Simulation summary

[r²SCAN+rVV10] charge-compensated Ba-doped tetragonal Hf0.75Zr0.25O2 (P42/nmc) with Ba on 6.25% of cation sites and vacancies on 3.12% of O sites, relaxed lattice parameters and positions (zero stress), one Hf23Zr7Ba2O62 SQS, no configurational averaging (remark: the tetragonal cell is distorted, and is tetragonal only on average): O effective coordination number = 3.3, mean bond length around O = 2.142 Å
[r²SCAN+rVV10] Ag-doped polar orthorhombic Hf0.5Zr0.5O2 (Pca2₁) with Ag on 6.25% of cation sites and charge-compensating vacancies on 4.69% of O sites, relaxed lattice parameters and positions (zero stress), one Hf15Zr15Ag2O61 SQS, no configurational averaging: O effective coordination number = 3.3, mean bond length around O = 2.130 Å
[r²SCAN+rVV10] (Ge, Ce) co-doped monoclinic ZrO2 (P21/c) with 3.12% Ge and 3.12% Ce on the cation sites, relaxed lattice parameters and positions (zero stress), one Zr30GeCeO64 SQS, no configurational averaging: O effective coordination number = 3.3, mean bond length around O = 2.134 Å
[r²SCAN+rVV10] antipolar orthorhombic (Pbca) ZrO2 co-doped with 6.25 cat.% La and 6.25 cat.% Ta, Zr28La2Ta2O64 SQS supercell, one configuration, matched to the polar phase's (001) plane at +2% biaxial strain, own lowest-energy orientation: O effective coordination number = 3.3, mean bond length around O = 2.159 Å
[r²SCAN+rVV10] layered hexagonal Zn0.67Mg0.33O, held flat, with Ge substituted on 4.17% of cation sites and 4.17% of cation sites left vacant for charge compensation, relaxed lattice parameters and positions (zero stress), one Zn28Mg16Ge2O48 SQS, no configurational averaging: O effective coordination number = 4.4, mean bond length around O = 2.013 Å
[r²SCAN+rVV10] zinc blende ZnO with Na on 25% of the cation sites and Al on 25% of the cation sites, stress-free, one quasi-random Zn24Na12Al12O48 cell: O effective coordination number = 3.1, mean bond length around O = 1.896 Å
[r²SCAN+rVV10] antipolar orthorhombic (Pbca) HfO2 co-doped with 6.25 cat.% Ba and 6.25 cat.% W, relaxed lattice parameters and positions (zero stress), one Hf28Ba2W2O64 SQS, no configurational averaging: O effective coordination number = 3.2, mean bond length around O = 2.119 Å
[r²SCAN+rVV10] antipolar orthorhombic (Pbca) HfO2 co-doped with 3.12 cat.% Sr and 3.12 cat.% W, relaxed lattice parameters and positions (zero stress), one Hf30SrWO64 SQS, no configurational averaging: O effective coordination number = 3.4, mean bond length around O = 2.125 Å
[r²SCAN+rVV10] antipolar orthorhombic (Pbca) HfO2 co-doped with 3.12 cat.% Mg and 6.25 cat.% Nb, relaxed lattice parameters and positions (zero stress), one Hf29Nb2MgO64 SQS, no configurational averaging: O effective coordination number = 3.4, mean bond length around O = 2.124 Å
[r²SCAN+rVV10] tetragonal P42/nmc Hf0.5Zr0.5O2 co-doped with Gd on 12.5% of cation sites and F on 6.25% of anion sites, relaxed lattice parameters and positions (zero stress), one Hf14Zr14Gd4O60F4 SQS, no configurational averaging: O effective coordination number = 3.4, mean bond length around O = 2.162 Å, F effective coordination number = 2.6, mean bond length around F = 2.208 Å
[r²SCAN+rVV10] Si-doped antipolar orthorhombic Pbca Hf0.25Zr0.75O2 with 3.12% of the cation sites occupied by Si, relaxed lattice parameters and positions (zero stress), one Zr24Hf7SiO64 SQS, no configurational averaging: O effective coordination number = 3.3, mean bond length around O = 2.119 Å
[r²SCAN+rVV10] Sr-doped polar orthorhombic Hf0.5Zr0.5O2 (Pca2₁) with Sr on 6.25% of cation sites and charge-compensating vacancies on 3.12% of O sites, Hf15Zr15Sr2O62 SQS supercell, one configuration, matched to the polar phase's (001) plane at 0% biaxial strain, own lowest-energy orientation: O effective coordination number = 3.3, mean bond length around O = 2.134 Å
[r²SCAN+rVV10] polar orthorhombic (Pca21) Hf0.5Zr0.5O2 with Gd on 6.25% of the cation sites and compensating vacancies on 1.56% of the O sites, clamped to the polar phase's (001) plane at +2% biaxial strain, in its own lowest orientation, one quasi-random Hf15Zr15Gd2O63 cell: O effective coordination number = 3.3, mean bond length around O = 2.148 Å
[r²SCAN+rVV10] Ti-doped antipolar orthorhombic Pbca Hf0.5Zr0.5O2 with 12.5% of the cation sites occupied by Ti, Hf14Zr14Ti4O64 SQS supercell, one configuration, matched to the polar phase's (111) plane at 0% biaxial strain, own lowest-energy orientation: O effective coordination number = 3.4, mean bond length around O = 2.122 Å
[r²SCAN+rVV10] charge-compensated Y-doped tetragonal Hf0.75Zr0.25O2 (P42/nmc) with Y on 12.5% of cation sites and vacancies on 3.12% of O sites, relaxed lattice parameters and positions (zero stress), one Hf21Zr7Y4O62 SQS, no configurational averaging: O effective coordination number = 3.5, mean bond length around O = 2.165 Å
[r²SCAN+rVV10] Hf0.5Zr0.5O2 with the monoclinic P21/c structure, Mg acceptors on 6.25% of the cation sublattice, O-site vacancies (3.12%) providing charge compensation, Hf15Zr15Mg2O62 SQS supercell, one configuration, matched to the polar phase's (111) plane at -2% biaxial strain, own lowest-energy orientation (remark: the monoclinic phase is strongly distorted): O effective coordination number = 3.3, mean bond length around O = 2.120 Å